crystal	space group	method	remark	result
ordered Ta0.5Nb0.5Pd	P4/mmm, no. 123	DFT (r2SCAN)	metallic, and in good metals electrons carry most of the heat	electron thermal conductivity k_e at room temperature (WF law) 46 W m-1 K-1; bulk-to-shear modulus ratio 2.93; longitudinal sound velocity 4.97 km/s; shear-wave speed c_s 2.40 km/s; Debye velocity 2.70 km/s; Debye temp. 319 K; theoretical minimum κ_L 0.85 W m-1 K-1
Fe2Mn	C2/m, no. 12	DFT (r2SCAN)	metallic, and in good metals electrons carry most of the heat	Wiedemann–Franz estimate of the electron thermal conductivity in PBEsol at room temperature 8.6 W m-1 K-1; bulk-to-shear modulus ratio 2.18; longitudinal sound velocity 4.90 km/s; shear-wave speed c_s 2.61 km/s; Debye velocity 2.92 km/s; Debye temp. 376 K; theoretical minimum κ_L 1.1 W m-1 K-1